Hf₃ZrTi₄Mn₄Ru₄ (space group No. 215) by PBEsol → magnetic moment per atom 0.07 μB/atom
CeCuOTe(100) (space group No. 129), 12.1 Å slab by optPBE-vdW → magnetic moment per atom 0.25 μB/atom